Simulation summary

NiLaBaTe3 (Cmcm, orthorhombic) | r2SCAN+rVV10 | average volume per atom: 32.7 Å^3/atom
Ti6BBi2 (P-62m, hexagonal) | r2SCAN | electron occupation of the 6p subshell per bismuth atom: 3.8 | normalized first moment of the occupied Bi 6p projected density of states about EF: -3.82 eV
Cu2MgLa2 (P4/mbm, tetragonal) | r2SCAN | La 5d partial density of states at the Fermi level per eV per La atom: 1.44 | La 4f partial density of states at the Fermi level per eV per La atom: 0.15 | Cu 3d partial density of states at the Fermi level per eV per Cu atom: 0.068
PaCdI2F6 (Cmmm, orthorhombic) | r2SCAN+rVV10 | density of states at the Fermi energy: 0.055 per eV per atom
Ni4GeSi3 (Pm, monoclinic) | r2SCAN | CIELAB lightness: 77 | CIELAB a*: -2 | yellowness (b*): 4 | C* (CIELAB color): 5
ScHf3S6 (C2/m) | r2SCAN | elastic tensor component C11: 151 GPa | elastic tensor component C12: 38.4 GPa | elastic tensor component C13: 54.1 GPa | elastic tensor component C22: 177 GPa | elastic tensor component C23: 55.9 GPa | elastic tensor component C33: 134 GPa
TiV2C3 (C2/m) | r2SCAN | CIELAB lightness: 75 | CIELAB a*: 0.00 | yellowness (b*): -4 | C* (CIELAB color): 4
Zn3La2 (Cmcm, orthorhombic) | r2SCAN | elastic tensor component C11: 48.1 GPa | elastic tensor component C12: 31.5 GPa | elastic tensor component C13: 30.5 GPa | elastic tensor component C22: 84.6 GPa | elastic tensor component C23: 34.3 GPa | elastic tensor component C33: 96.9 GPa
monoclinic copper difluoride | r2SCAN | linear pressure coefficient of Eg: -35.4 meV/GPa | calculated band-gap deformation potential dE_g/d ln V: 2.84 eV | calculated aV (lowest direct gap): 2.48 eV | d ln M/d ln V: 0.05 | B: 80.3 GPa
VO2 (vanadium(IV) oxide) (P4/ncc, tetragonal) | r2SCAN+U | effective mass of holes in the a–b plane: 7.3 m0 | mh* along c: 1.5 m0
NiEuH3 (Pm-3m, cubic) | r2SCAN | mean Bader charge on europium atoms: 1.40 e | mean Bader charge on nickel atoms: 0.02 e | mean Bader charge on hydrogen atoms: -0.47 e
Sc6SbSe2S3 (C2/m) | r2SCAN | spectral width of the indefinite-permittivity range: 0.48 eV | average interband ε₂ between 800 and 2500 nm: 20